Computed values

At the PBE0@PBE level, Tl<sub>3</sub>GeF<sub>7</sub> (P4/mbm) ((001) plane strained biaxially by +1.6%) shows a calculated band gap of 5.51 eV.